amorphous InGaZnO₄ generated with a cooling rate of 3 K/ps, O atom (bonded to 1 In and 2 Ga at 1.86 to 2.19 Å), defect-free, quenched sample 2 / HSE06 on r²SCAN geometries (remark: such values missed their lab check; a learned potential made the glass) / electric quadrupole coupling constant C_Q of the O-17 nucleus 5.97 MHz